Simulation summary

Q: What does r²SCAN ΔSCF give for a Hf atom (bonded to 6 O at 1.99 to 2.26 Å and 1 N at 2.69 Å; 2.7 Å into the monoclinic HfO2(010) from the electrode's outer plane) in a stack of (010)-oriented monoclinic HfO₂ between two (001)-oriented TiN electrodes (remark: atoms' shifts narrowly missed their lab check; one small model of the interface; the stack has a lower, rebuilt form; a final state screened by an electron from the metal, up to 1 eV under the poorly screened one; the oxide's binding energies are probably too high)?
A: The difference of the Hf 4f binding energy from that of gaseous HfF4 (the solid's counted from the Fermi level, and the gas's from the vacuum level) is -8.18 eV.